DFT results

C at a subsurface interstitial site of the N-terminated ε-phase TaN(10-11) surface (1.2 × 10¹⁴ C atoms/cm², most stable position down to a depth of 2.15 Å) was studied in rev-vdW-DF2 (remark: a host atom moved far off its site; metastable, as a structure with a displaced host atom lies lower), where its maximum host-atom displacement equals 1.49 Å and its host deformation energy equals 2.00 eV.